Simulation summary

With RPBE, we obtain for the (001) surface of TaPd12Sn3 [P4/mmm] a RPBE adsorption energy of H of -0.10 eV.
With DFT-r2SCAN, we obtain for O<sub>6</sub>Sc<sub>3</sub>Y [P2<sub>1</sub>/m] a density of 4.61 g/cc, a signed distance to the hull of all other phases (positive above) of 42 meV atom⁻¹ and an atomization energy per atom of 7.15 eV atom⁻¹.
With r2SCAN+rVV10, we obtain for Zr4NbTe4 [I4/m] an incompressibility of 74 GPa.
With DFT-HSE06, we obtain for Al<sub>8</sub>CrIn<sub>3</sub>Sb<sub>12</sub> [P1] a calculated band gap E<sub>g</sub> of 0.00 eV.
With DFT-r2SCAN, we obtain for a (110)-oriented B2 AlNi surface [Pm-3m] (remark: on (110), nearest to Ni) a H<sub>2</sub> dissociation barrier starting from the gas-phase molecule at the r2SCAN level of 0.221 eV.
With r2SCAN+rVV10, we obtain for ordered BiTe<sub>0.5</sub>S<sub>2.5</sub> [Cmcm] a formation energy of -0.16 eV atom⁻¹.
With DFT-r2SCAN, we obtain for Au<sub>2</sub>O<sub>8</sub>Sr<sub>5</sub> [I4/mmm] a calculated band gap E<sub>g</sub> of 1.73 eV.
Calculations on Ca2LaGeN [P4/mmm] with DFT-HSE06 yield a calculated band gap E<sub>g</sub> of 0.00 eV.